Computed values

| formula | case | functional | remark | energy of the parent bulk crystal relative to the bulk monoclinic (P21/c) phase [meV per cation] |
|---|---|---|---|---|
| free-standing rhombohedral (R3) HfO2(111) slab with 5 cation layers | indexed on a 5.1 × 5.1 × 5.1 Å cell, 1×2 cell, with 1 × (O²⁻ added on the positive face and O²⁻ taken off on the negative face) per 88 Å² cell, faces named by its polarization as cut | PBEsol on r²SCAN+rVV10 geometries | not checked against measurements | 192.5 |
| freestanding (101)-oriented ZrO2 thin film 4 cation layers thick, cut from the ferroelectric orthorhombic Pca2_1 phase | c-axis polarization, 1×2 surface periodicity, positive face gaining and negative face losing 1 O²⁻ per 74 Å² | r²SCAN on r²SCAN+rVV10 geometries | not checked against measurements | 50.0 |